Simulation summary

AgCo2Ir [R-3m], (11-20) surface plane, 5.3 Å film; DFT (PBEsol); work function: 4.6 eV
Co2NiTa, (100) film, about 9 Å thick; hybrid DFT (HSE06) (remark: doubtful); work function: 4.2 eV
AuGeLa2 [Fm-3m], (110) surface plane, 7.9 Å film; hybrid DFT (HSE06); work function: 3.1 eV
GeRu2SiY, (100) film, about 8 Å thick, with Fe for the outermost Ru; DFT (PBEsol); work function: 4.2 eV
Fe2Co3Ga [P-3m1], (10-10) surface, 3.4 Å film; DFT (LDA); work function: 4.4 eV
InPtSr [P-62m], (10-10) surface plane, 19.7 Å film; SOGGA; work function: 2.5 eV
Hf2PdAu3 [P4mm], (110) surface, 4.9 Å film; hybrid DFT (HSE06); work function: 4.5 eV
AuCu [R-3m], (11-20) surface, 12.7 Å film; hybrid DFT (HSE06); work function: 4.6 eV
PdSSe [P3m1], sheet, 3 layers; r2SCAN+D3(BJ) (remark: doubtful); work function: 5.0 eV
Sc6Ge2PTe3 [C2/m], (010) surface, 5.9 Å film; DFT (PBEsol); work function: 4.0 eV
Mo4Zr [I4/m], (100) surface plane, 14.3 Å film; DFT (r2SCAN); work function: 4.3 eV
AgPd2Sr2 [P4/mbm], (100) surface plane, 7.4 Å film; DFT (PBEsol); work function: 2.6 eV
MnRh3Ti4 [P4/mmm], (110) surface plane, 8.4 Å film; r2SCAN+rVV10; work function: 4.5 eV
Zr4Sb2AsP [P-3m1], (11-20) surface, 9.6 Å film; hybrid DFT (HSE06); work function: 4.0 eV
IrPt3Sb8 [R-3], (0001) surface, 11.2 Å film; DFT (LDA); work function: 4.7 eV
Y2CuGe6 [Amm2], (010) surface, 8.0 Å film; DFT (LDA); work function: 4.2 eV
Mn3Ga4 [R-3m], (0001) surface, 19.5 Å film; DFT (PBEsol); work function: 4.6 eV
SiV7 [I4/mmm], (100) surface plane, 10.5 Å film; hybrid DFT (HSE06); work function: 4.6 eV
Si6VW2 [I4/mmm], (110) surface plane, 4.5 Å film; hybrid DFT (HSE06); work function: 4.3 eV
Mo3Nb2Ti [Amm2], (010) surface plane, 11.4 Å film; r2SCAN+SOC; work function: 4.6 eV
CaMgGa2Al, (100) film, about 11 Å thick; HISS; work function: 4.0 eV
Ga2Mo2Ti [P4/mbm], (100) surface plane, 6.7 Å film; r2SCAN+SOC; work function: 4.3 eV
SnTi2 [Pnma], (001) surface plane, 17.1 Å film; DFT (PBEsol); work function: 3.5 eV
BPd2 [Pnnm], (010) surface plane, 12.7 Å film; hybrid DFT (HSE06); work function: 4.5 eV